Simulation summary

Task: estimate the r2SCAN+rVV10 shifted to the HSE06 gap result for CsLiPuBr6 (P-31c).
Answer: long-wavelength index of refraction 1.78, high-frequency relative permittivity 3.18, index of refraction at 589 nm 1.88, zero-frequency electronic birefringence Δn(0) 0.058, birefringence (λ = 589 nm) 0.128 and energy at which direct absorption first reaches 1 per micrometre 2.28 eV

Task: estimate the r2SCAN+rVV10 result for FrNpSe<sub>2</sub> (#194).
Answer: average electron effective mass 0.54 m0

Task: estimate the r2SCAN meta-GGA result for Nb<sub>2</sub>MoCr (#74).
Answer: mean Bader basin volume V<sub>Bader</sub> of Nb 15.7 Å³, mean Bader basin volume V<sub>Bader</sub> of Mo 17.8 Å³ and mean Bader basin volume V<sub>Bader</sub> of Cr 14.1 Å³

Q: What does r2SCAN meta-GGA give for Ag<sub>5</sub>Ga (#12)?
A: The Fermi-level density of states is 0.27 per eV per atom.

Q: What does r2SCAN+rVV10 give for BaZnTiSe<sub>4</sub> (#125)?
A: The distance to the convex hull is 47 meV atom⁻¹, the cohesive energy is 4.26 eV per atom and the theoretical density is 4.62 g/cm³.

Q: What does HSE06 hybrid DFT give for CsTlF<sub>2</sub> (#12)?
A: The calculated E<sub>g</sub>^dir is 4.85 eV, the calculated band gap in the presence of spin-orbit coupling is 4.57 eV and the calculated lowest direct bandgap including spin-orbit interaction is 4.68 eV.

Task: estimate the r2SCAN meta-GGA result for LaMnS3 (Pnma).
Answer: first-neighbor distance r(Mn–S) 2.32 Å and first-neighbor distance r(La–S) 2.92 Å

Task: estimate the r2SCAN meta-GGA result for Sc<sub>4</sub>TiN<sub>4</sub> (#87).
Answer: reflectivity at 450 nm 23 %, reflectivity at 550 nm 25 %, reflectivity at 633 nm 27 % and reflectivity at 650 nm 31 %